Calculated properties

When SrBeAsH (space group P3m1, no. 156) is calculated with GGA-PBEsol, the static relative permittivity is 13.7. We ran r2SCAN meta-GGA on Cu₂SiS₃ (space group Cmc2₁, no. 36) and found that its static relative permittivity is 9.6. When SrThBr₆ (space group R3̄, no. 148) is calculated with GGA-PBEsol, the static relative permittivity is 7.9. When Na₂In₂Se₃Te (space group C2, no. 5) is calculated with r2SCAN+D3(BJ)-ATM, the static relative permittivity is 8.3. We ran GGA-PBEsol on Ta3VO10 (space group P1) and found that its static relative permittivity is 50.8. When La₂AlInO₆ (space group P2₁/c, no. 14) is calculated with r2SCAN meta-GGA, the static relative permittivity is 23.2. When NaTaF₆ (space group P4₂/mcm, no. 132) is calculated with GGA-PBEsol, the static relative permittivity is 15.0. We ran GGA-PBEsol on MgCdHgS3 (space group Imm2) (remark: doubtful) and found that its static relative permittivity is 11.4. When K₃NaCl₄ (space group Cmmm, no. 65) is calculated with GGA-PBEsol, the static relative permittivity is 6.3. When InGaAl₂N₃As (space group Cm, no. 8) is calculated with GGA-PBEsol (remark: doubtful), the static relative permittivity is 13.8. When Fr2PdH6 (space group Fm-3m) (at 3 GPa) is calculated with GGA-PBEsol, the static relative permittivity is 5.5. When Hf₃N₄ (space group Fd3̄m, no. 227) is calculated with GGA-PBEsol (remark: doubtful), the static relative permittivity is 63.9. As measured, Hf3N4 (amorphous) has a static permittivity of 30 (film, grown by atomic layer deposition). When SrPdO3 (space group P6322) is calculated with r2SCAN+D3(BJ), the static relative permittivity is 12.7. We ran GGA-PBEsol on orthorhombic BaSi2 (space group Pnma) (+1.6% biaxial strain in the (010) plane, other dimensions held) (remark: doubtful) and found that its static relative permittivity is 20.3. We ran r2SCAN meta-GGA on In₄SiGe₃O₁₄ (space group R3̄m, no. 166) and found that its static relative permittivity is 21.6. We ran GGA-PBEsol on Ca2TlIO6 (space group R3) and found that its static relative permittivity is 12.0.